crystal; symmetry; system; method; result
α-quartz silicon dioxide; -; C-on-Si substitution, q = 0, point group C2; PBEsol at r2SCAN's lattice; average distance between the defect C atom and 4 neighboring O atoms 1.393 Å
α-Al2O3; R-3c; C on Al's site next to interstitial O, charge +1, C1 symmetry; PBEsol at r2SCAN's lattice; "average distance between the defect C atom and 4 neighboring O atoms 1.407 Å; 2nd smallest bond length r(O–C) at the defect centre 1.405 Å"